Calculated properties

Task: estimate the r²SCAN-D4/SMD//B3LYP-D4 result for F⁻-induced Ge-Ge bond breaking in Ge(GeH3)(OH)2-GeH3 (a germanium cluster model) in water (no further explicit waters, etchant at 1 mol/L, associative path) (remark: this method missed its lab check; with so few waters the separated reactants lie too high, so the etchant seems too reactive).
Answer: ΔG(separated reactants → product complex) at 25 °C -21.1 kJ/mol

Task: estimate the r²SCAN+rVV10 result for a gain peak (mostly the antisymmetric deformation of CH3 bonded to C) in the infrared difference spectrum (after less before, reacting groups only, field normal to the surface, 20 cm-1 line width) of the step ZnEt2 → ZnEt* + Et* on clean Ru(0001) surface (1.0 nm² cell) (remark: such values missed their lab check in r2SCAN+rVV10; the product may have lower forms).
Answer: harmonic frequency 1462 cm⁻¹

Task: estimate the PBEsol result for the band of the O-H stretch of weakly hydrogen-bonded OH bonded to Hf and Si (one mode per cell) at the reacting site after the step O-HfI3* + NH3 → O-HfI2(NH2)* + HI (earlier: HfI4 binds at O-H and loses I as HI) on low-cristobalite SiO2(101) (single-silanol coverage: 4.9 nm⁻²) (1.6 nm² cell) (remark: another conformer than in r2SCAN+rVV10; the product may have lower forms).
Answer: d_avg of the bonds involved in the stretching mode 0.986 Å

Task: estimate the r2SCAN result for cleavage along a (100) plane doped with Cr at Cu sites in cubic copper (Cu) (Fm-3m, no. 225) (3.92 Cr per nm² or 1 per 4 primitive cells of the plane, neutral cell, cut between atomic planes 1.79 Å apart) (remark: not checked against measurements).
Answer: W_sep(with Cr) − W_sep(pure) per Cr atom for rigid cleavage -0.02 eV, peak tensile stress in unrelaxed cleavage 23.1 GPa and relative shift of the maximum traction from the pure-crystal value -1.8 %

Task: estimate the RPBE result for Co diffusion along the coincidence interface of Cu(111) with N-terminated wurtzite AlN(000-1) (matched at 13:9 surface cells, rotated by 13.9°, AlN strained by -2.2% and -2.2%) (remark: the same calculation in r2SCAN missed its lab check; an idealized interface; may depend on the cell's width; the cell's two interfaces act on each other across the thin layer).
Answer: total activation energy for diffusion along [-101] 0.87 eV, total activation energy for diffusion along [1-21] 0.87 eV, activation energy in the easiest direction minus the bulk value -0.98 eV and Qgb,min − Q_bulk + E_seg -1.03 eV

Q: What does r²SCAN+rVV10 on rescaled r²SCAN geometries give for the bound I–vacancy pair, with the vacancy on the Al site, in trigonal Ni2Al3 (P-3m1, no. 164) (the lowest of the inequivalent Al sites) (remark: not checked against measurements; the lowest interstitial has a host atom off its site, which may take a high barrier to reach; in the undisturbed crystal it would dissolve less, bind to vacancies much more strongly and perhaps move faster; includes the vacancy's move to another kind of site)?
A: The base-10 logarithm of the number of vacancies per host atom needed to bind half of the iodine atoms at 100 °C is -57.1, the base-10 logarithm of the number of vacancies per host atom needed to bind half of the iodine atoms at 400 °C is -31.6 and the base-10 logarithm of the number of vacancies per host atom needed to bind half of the iodine atoms at 800 °C is -19.8.

Q: What does LAK on r²SCAN geometries give for an O atom (bonded to 3 In and 2 Zn; 2.69 Å from the defect) at an O vacancy holding one H (charge +1; as H on metal; the missing O was bonded to 2 In and 2 Zn; nearest metals Zn at 1.9 Å, In at 2.0 Å, Zn at 2.3 Å, In at 2.4 Å and Zn at 3.3 Å) in amorphous In-Zn oxide (In:Zn = 1:2) (remark: such values missed their lab check; a learned potential made the glass)?
A: The ¹⁷O NMR quadrupolar coupling parameter C_Q is 2.08 MHz.

Q: What does optB88-vdW//rev-vdW-DF2 give for the reaction COH* → CO* + H* on Si/Ti-terminated Ti5Si3(0001) (remark: not checked against measurements; the program warned about an electronic state)?
A: The ΔrE for separately adsorbed species is -2.07 eV.

Q: What does DD-PBE0 on HSE06 geometries give for Li on Ga's site next to interstitial Li in wurtzite GaN (P63mc) (charge 0, spin 1/2, about Cs symmetry, nucleus: Ga with 4 N at 1.93 to 1.96 Å, 1.94 Å from the atom with the most spin) (remark: the isotropic part lacks core polarization)?
A: The ⁶⁹Ga isotropic hyperfine coupling is -82.5 MHz and the anisotropic part (A∥ − a_iso)/2 of the ⁶⁹Ga hyperfine interaction is -1.43 MHz.

Task: estimate the r²SCAN-D4/SMD//B3LYP-D4 with no outer waters result for the aqueous conversion of [TiCl2(OH)3(H2O)]²⁻ (distorted octahedral, doublet) to [TiCl2(OH)3]²⁻ (trigonal bipyramidal, doublet) (balanced by liquid water) (remark: not checked against measurements).
Answer: standard free energy change ΔG° at 25 °C -10.4 kJ/mol

Q: What does r²SCAN+rVV10 give for GaMe3 adsorbed on bare Nb(110) (coverage 0.81 per nm², reacted: split into GaCH3 (on Nb) and 2 × CH3 (on Nb), 2 Ga-C bonds opened) (remark: this method missed its lab check; other products may be lower)?
A: The energy of reactive adsorption from the gas phase, negative for exothermic adsorption is -3.67 eV.

Task: estimate the rev-vdW-DF2 result for an ordered monolayer of the carboxylic acid C5H10O2 (R-COOH → RCOO* + ½ H2, R = butyl) on bare RuAl(110) (3.19 molecules per nm², 2 per cell) (remark: this kind of calculation missed its lab check; r2SCAN+rVV10's magnetism here may be an artefact; such changes were mostly too negative).
Answer: work function shift relative to the uncoated surface -1.15 eV